Calculated properties

Task: estimate the PET-OMat-S+D3(BJ) (machine-learned potential) result for ordered HfSe₀.₅S₁.₅ (P-3m1, no. 164).
Answer: atomic volume 22 Å3/atom